{"compound": "tetragonal KN3", "space_group": "I4/mcm", "method": "AFQMC on cohesion (against r2SCAN)", "AFQMC correction to E_coh [eV/atom]": -0.05}